| Crystal | Symmetry | Method | Remark | E_f [eV atom⁻¹] |
|---|---|---|---|---|
| rhombohedral Ga2InBP4 | R3m, no. 160 | MS1 | - | -0.14 |
| cubic CoBa4 | Pm-3m, no. 221 | PBEsol | - | 0.24 |
| hexagonal In3Fe2Ce | P6/mmm, no. 191 | PBEsol | doubtful | 0.08 |
| tetragonal ordered Mg0.8Hg0.2Se | I4/mmm, no. 139 | PBEsol | - | -1.01 |
| trigonal Ca3Al3Si2NbO14 | P321, no. 150 | revTPSS | - | -3.04 |
| W6SnPb | Pm-3 | r²SCAN+rVV10 | doubtful: it includes the strain energy of another functional's geometry | 0.59 |
| tetragonal Ir2LaGeSi | I4mm, no. 107 | PET-OMat-S (machine-learned potential) | - | -0.92 |
| hexagonal IrCoTa | P63/mmc, no. 194 | vdW-DF | doubtful: it includes the strain energy of another functional's geometry | -0.45 |
| monoclinic BiSnAu | Cm, no. 8 | OFR2 | doubtful: it includes the strain energy of another functional's geometry | -0.02 |
| monoclinic VNb4TaC3 | Cm, no. 8 | r²SCAN | - | -0.61 |
| monoclinic Al4N3P | Cm, no. 8 | r²SCAN | - | -1.15 |
| Rb3CoH6 | Fm-3m | r²SCAN | - | -0.28 |
| monoclinic Pd7Au3 | C2/m, no. 12 | HSE06 | - | -0.09 |
| triclinic Sn4Ge10SiC | P1, no. 1 | r²SCAN | - | 0.18 |
| monoclinic Ca8Te3SeH8 | C2/m, no. 12 | PBEsol | - | -1.06 |
| trigonal Pt2Ge3 | P-3m1, no. 164 | RPA@r²SCAN | doubtful: it includes the strain energy of another functional's geometry | -0.14 |
| monoclinic PtTaSe4 | P2/m, no. 10 | PBEsol | doubtful: it includes the strain energy of another functional's geometry | -0.47 |
| trigonal NbTi3Se8 | P-3m1, no. 164 | BEEF-vdW | doubtful: it includes the strain energy of another functional's geometry | -1.01 |
| rhombohedral SrSiF6 | R-3, no. 148 | RPA@r²SCAN | - | -3.72 |
| monoclinic Ca2Si3O8 | C2/m, no. 12 | PBEsol | - | -2.97 |
| monoclinic ordered Zr0.5Ti0.5Se2 | P2/m, no. 10 | SCAN | doubtful: it includes the strain energy of another functional's geometry | -1.38 |
| trigonal Al3B5P5As3 | P3m1, no. 156 | PET-OMAD-S (machine-learned potential) | - | -0.12 |
| orthorhombic AlCdH5 | Immm, no. 71 | SCAN | doubtful: it includes the strain energy of another functional's geometry | 0.10 |
| monoclinic Co2Se3 | P21/m, no. 11 | PBEsol | - | -0.36 |